First-principles data

Formula, Space group, Case, Theory, Remark, Result
NiFe, R-3m, "(10-10) surface, 4.3 Å film", GGA-PBEsol, -, surface energy σ 2.60 J/m2
rhombohedral ScSbSeTe2, R3m, "ultrathin sheet, 2-layer slab", r2SCAN+D3(BJ), doubtful, ionization potential 4.45 eV
rhombohedral AlCu, R-3m, "neutral vacancy on the Cu sublattice, Al-rich limit, 32-atom supercell", MACE-MPA-0 (machine-learned potential), -, ΔE_f 0.57 eV
Sc2Au2SnGe, P-4m2, "Mg substituting for Sc (site 2 of 2), 1 in 8", MACE-MPA-0 (machine-learned potential), -, energy of substitution 1.18 eV
cubic ordered AlSb0.25As0.75, P-43m, -, LDA, -, formation enthalpy -0.40 eV per atom
scheelite-type zirconium germanate, -, -, r²SCAN, -, formation enthalpy -2.85 eV per atom
monoclinic TiMo2NiGe8, Pm, -, LAK, doubtful: it includes the strain energy of another functional's geometry, formation enthalpy 0.00 eV per atom
tetragonal MgMnTe2, P-4m2, "Bi at the Mn position, sublattice concentration 1/8", PBE+rVV10L, -, net μ_spin per cell 4.001 μ_B; maximum site-projected spin moment 4.154 μ_B
(110) zinc-blende aluminium phosphide surface, F-43m, 7.7 Å thick film, HSE, -, ionization potential 6.28 eV
hexagonal ThCu2, P6/mmm, "Co at the Cu position, doped with 8.33% cobalt", GGA-PBEsol, -, density of electronic states g(E) within roughly 0.4 eV on either side of the Fermi level 0.746 states/eV per atom
(110) B2 IrAl surface, Pm-3m, 10.6 Å thick film, GGA-PBE, -, density of electronic states g(E) within roughly 0.2 eV on either side of the Fermi level 0.321 states/eV per atom
tetragonal HfWSn2Si4O16, P-4m2, -, GGA-PBEsol, -, unit-cell parameter a 6.559 angstrom; c lattice constant 5.999 angstrom